DFT results

amorphous indium zinc oxide with an atomic In:Zn ratio of 5:1, In atom (bonded to 5 O at 2.09 to 2.20 Å), defect-free, quenched sample 5 by r2SCAN with semicore states (remark: such values missed their lab check, which had only other elements; a learned potential made the glass) -> quadrupole coupling C_Q of ¹¹⁵In 120 MHz